Calculated properties

a-SiO₂ slab with 4.1 surface OH per nm², reaction Mo(CO)6 → Mo(CO)5* + CO at a full inhibitor layer of CF3COOH (bound by CF3COOH + OH* → C2O2F3* + H2O; 3.4 per nm²), less one molecule per cell,, cell footprint 1.45 nm²; r2SCAN+rVV10 (remark: not checked against measurements; one patch of a glass that a learned potential made; the slab has a lower form); transition-state level, with the zero of energy at the separated reactants: 0.76 eV; activation energy E_a referenced to the adsorbed state: 1.44 eV; increase in TS energy caused by the inhibitor, relative to the uninhibited surface, each at its best site: 0.38 eV; reaction energy from the separated reactants to the adsorbed products: 0.38 eV; ΔE_r for non-interacting reactants going to non-interacting products: 0.60 eV
clean (0001) facet of Ru, reaction [C2H5S]* + Ru(tmm)(CO)3 → [C2H5S]Ru(tmm)(CO)2* + CO (Ru(tmm)(CO)3 = tricarbonyl(trimethylenemethane)ruthenium) at a full inhibitor layer of ethanethiol (bound by EtSH → C2H5S* + ½ H2; 6.3 per nm²), cell footprint 1.57 nm²; rev-vdW-DF2//r2SCAN+rVV10 (remark: not checked against measurements; from a constrained structure, not a true saddle); transition-state level, with the zero of energy at the separated reactants: 5.01 eV; activation energy E_a referenced to the adsorbed state: 5.29 eV
a-Si₃N₄ with 4.3 NH₂/nm² and 4.3 NH/nm², reaction [C5H7O2]* + MoO2Cl2 → Cl* + [C5H7O2]MoO2Cl at a full inhibitor layer of acetylacetone (enol) (bound by Hacac + NH2* → C5H7O2* + NH3; 3.4 per nm²), less one molecule per cell,, cell footprint 1.16 nm²; HSE06-D3(BJ)//r2SCAN+rVV10 (remark: not checked against measurements; its edge-sharing tetrahedra may be unusually reactive; one patch of a glass that a learned potential made; the slab has a lower form); transition-state level, with the zero of energy at the separated reactants: 1.78 eV; activation energy E_a referenced to the adsorbed state: 2.73 eV; reaction energy from the separated reactants to the adsorbed products: -0.05 eV; ΔE_r for non-interacting reactants going to non-interacting products: 0.08 eV